Calculated properties

r²SCAN gives As8CdZn (space group P-1, #2) a N(E) within ~0.2 eV of EF of 0.052 states/eV per atom.

r²SCAN predicts that CaCoCuSi2 (space group I-4m2, #119) has a Poisson's ratio (Voigt–Reuss–Hill average) of 0.265, a polycrystalline longitudinal sound velocity of 6.430 km s⁻¹, a polycrystalline shear wave velocity of 3.638 km s⁻¹ and an elastic Debye temperature θD of 484.1 K.

LDA predicts that Se5Te3W4 (space group P3m1, #156) (+1% biaxial strain in the (0001) plane) has a volume of 21.4 Å3/atom.

RPA@r2SCAN predicts that CCoIrMgRu (space group Pmmm, #47) has an E_f of 0.00 eV per atom.